Calculated properties

## Sc2PdCu2 [I4/mmm]
HSE06 results
computed VBM–CBM gap: 0.00 eV